{"formula": "VCr3B2", "sg": "Fmm2", "case": "-0.8% uniaxial strain along [001]", "xc": "PET-OMat-S (machine-learned potential)", "energy relative to the unstrained cell [meV/atom]": 0.749, "uniaxial stress, positive in tension [GPa]": -3.149}
{"formula": "CsZn4BiAs2", "sg": "P4/mmm", "case": "at 2 GPa", "xc": "HSE", "lowest optical phonon at the zone centre (negative if imaginary) [cm⁻¹]": -37.04}